Computed values

Within HSE06 hybrid DFT, N_O in low-density a-InGaZnO4 (4.75 g/cm³) (at an O site with original bond lengths of 1.95, 2.00 and 2.05 Å (Zn–O) and 2.06 Å (In–O)) (remark: a learned potential made the glass; not checked against measurements, and a related check on crystals missed; a single hole may be bound too weakly; one site in one model) is found to have an effective two-electron correlation energy (U_eff) of -0.15 eV.

Within r2SCAN meta-GGA, silicon substituted for carbon near the interface of SiO2 with the (11-20) face of 4H-SiC (0.3 Å into the 4H-SiC from interface 2, at a site bonded to 1 O + 3 Si) (remark: one site in one model; includes a wider rearrangement of the stack; its depth differs with its charge; the same calculation in HSE06 missed its lab check) is found to have an effective U for charge state +1 of 0.29 eV, an effective U for charge state 0 of 2.48 eV and an effective U for charge state -1 of -1.05 eV.